Within DFT (PBE), CaFeOS [Cmc2₁] (at 8 GPa) is found to have a largest S–ligand distance in the first coordination shell of 2.260 Å and a volume strain ε_V of -9.313 %.

Within DFT (PBEsol), Ti3SeS2 [Cm] (+0.8% uniaxial strain along [100]) is found to have a largest S–ligand distance in the first coordination shell of 2.522 Å and an average strain perpendicular to the loading direction of -0.154 %.